We ran r2SCAN+rVV10//rev-vdW-DF2 on N2H4 adsorbed on Ru(0001) precovered with 0.6 cymene per nm² (1.59 nm² cell, cymene: p-cymene) (remark: the same calculation in rev-vdW-DF2 missed its lab check on clean surfaces; the clean surface's cell may differ in width) and found that its adsorption energy difference from the bare surface (positive if weaker) is 0.29 eV.
When Mo(C₆H₆)(CO)₃ on O-precovered Mo(110) (11.4 O/nm²) (cell cross-section 1.75 nm^2) is calculated with r2SCAN+rVV10//rev-vdW-DF2 (remark: the same calculation in rev-vdW-DF2 missed its lab check on clean surfaces; the layer rearranges into a higher form than its reference, and a lower one may exist; it may split as it lands; the layer has a lower arrangement that the search missed), the adsorption energy difference from the bare surface (positive if weaker) is 3.39 eV.
We ran RPBE//rev-vdW-DF2 on CHOH adsorbed on Rh(211) precovered with 1.7 hfac per nm² (1.78 nm² cell, hfac: hexafluoroacetylacetonate) (remark: the same calculation in rev-vdW-DF2 missed its lab check on clean surfaces; an adsorbed state may be short-lived; the search may have missed a lower arrangement of the layer; the clean surface's cell may differ in width) and found that its adsorption energy difference from the bare surface (positive if weaker) is 0.16 eV.